Crystal; System; Theory; Remark; Result
loss of one F atom from adsorbed IrF₆ to the Ir(211) surface, leaving IrF₅* and F*, at a NH precoverage of 7.3 per nm²; in-plane cell area 1.09 nm²; harmonic transition-state theory on r2SCAN+rVV10//rev-vdW-DF2; "the same calculation in rev-vdW-DF2 missed its lab check on clean surfaces' barriers; includes a transfer of charge that depends on the cell, and is probably overstated; the layer rearranges into a higher form than its reference, and a lower one may exist; may be too fast, as any rise to the separated fragments isn't counted"; "log₁₀ of the forward rate constant kf (s⁻¹) at 200 °C 7.6; log₁₀ of the forward rate constant kf (s⁻¹) at 300 °C 8.4; log₁₀ of the forward rate constant kf (s⁻¹) at 400 °C 8.9"
AlHCl(a) → AlCl(a) + H(a) on the Al-terminated (100) face of NiAl; -; harmonic transition-state theory on RPBE//rev-vdW-DF2; -; "log₁₀ of the forward rate constant kf (s⁻¹) at 200 °C 9.9; log₁₀ of the forward rate constant kf (s⁻¹) at 300 °C 10.5; log₁₀ of the forward rate constant kf (s⁻¹) at 400 °C 10.9; 300 °C reverse rate constant per site at unit coverages, log10(k/s⁻¹) 7.1"